Calculated properties

When interstitial O near SiO₂ on the (0001)/(000-1) faces of 4H-SiC, model 3 (a-SiO₂ on 4H-SiC(0001), Si face, interface 1, 1.0 Å into the SiO₂, neighbours 2 Si at q = 0, 2 Si at q = -2) is calculated with HISS (remark: one site in one model; one charge is only metastable; its rebonding leaves an atom further out short of a bond; the defect moves or rebonds away from this site; the same calculation in HSE06 missed its lab check), the 0/-1 CTL referenced to the 4H-SiC VBM is 4.60 eV.